Simulation summary

Ca2PO3N (space group Pnma)
functional: r2SCAN meta-GGA
E_f: -2.65 eV/atom

Y2MgGe2 (space group Cmmm, orthorhombic)
functional: r2SCAN meta-GGA
E_f: -0.70 eV/atom

Mg3Si4O10(OH)2 (space group P-1, triclinic)
functional: r2SCAN+rVV10
calculated bandgap: 6.07 eV

Nb3B2 (space group P4/mbm, tetragonal), (201) facet
functional: RPBE
DFT-RPBE adsorption energy E_ads of N: -1.46 eV